We ran transition-state theory on RPBE//r²SCAN+rVV10 on the etch step (*Si)2(*SiCl)SiCl + HF(g) → (*Si)2(*SiCl)SiF + HCl(g) (HF replacing Cl) on Si(100)-2×1 with the dangling bond of every dimer atom saturated by one Cl (lateral cell size: 1.18 nm²) (remark: r2SCAN+rVV10 missed its lab check on barriers) and found that its log10 of the rate of crossing the barrier in s⁻¹ (from the gas at 1 Torr, per free site, 25 °C) is -17.1, its log10 of the rate of crossing the barrier in s⁻¹ (from the gas at 1 Torr, per free site, 250 °C) is -8.5 and its log10 of the rate of crossing the barrier in s⁻¹ (from the gas at 1 Torr, per free site, 600 °C) is -3.8.
We ran transition-state theory on HSE06-D3(BJ)//r²SCAN+rVV10 with a CCSD(T) cluster correction on the etch step (*NH)2(*O)SiF + H2O(g) → (*NH)2SiF(OH) + *OH (H2O breaking the Si-O back bond; NH in place of two of the site's O neighbours) on single-silanol-terminated (101) surface of α-cristobalite SiO2 with a hydroxyl density of 4.9 nm⁻² (lateral cell size: 1.63 nm²) (remark: r2SCAN+rVV10 missed its lab check on barriers) and found that its log10 of the rate of crossing the barrier in s⁻¹ (from the gas at 1 Torr, per free site, 25 °C) is -23.4, its log10 of the rate of crossing the barrier in s⁻¹ (from the gas at 1 Torr, per free site, 250 °C) is -12.6, its log10 of the rate of crossing the barrier in s⁻¹ (from the gas at 1 Torr, per free site, 600 °C) is -6.7, its log10 of the rate constant of crossing the barrier in s⁻¹ (from the adsorbed state, 25 °C) is -22.9, its log10 of the rate constant of crossing the barrier in s⁻¹ (from the adsorbed state, 250 °C) is -8.0 and its log10 of the rate constant of crossing the barrier in s⁻¹ (from the adsorbed state, 600 °C) is 0.0.